First-principles data

At the AM05 level, wurtzite aluminum phosphide shows a hole conductivity effective mass (directional harmonic mean) of 0.459 mₑ.